| Formula | Case | Theory | Remark | Quadrupole coupling C_Q of ¹⁷O [MHz] |
|---|---|---|---|---|
| a-InGaZnO4 at a low density of 5.24 g/cm³ | O atom (bonded to 4 In at 2.11 to 2.25 Å), defect-free quenched configuration #2 | r²SCAN with semicore states | such values missed their lab check; a learned potential made the glass | -2.25 |